{"formula": "aluminum phosphide (AlP)", "sg": "#136", "xc": "DFT-r2SCAN", "lowest optical-branch frequency at the BZ center (negative for an imaginary mode) [1/cm]": 50.63}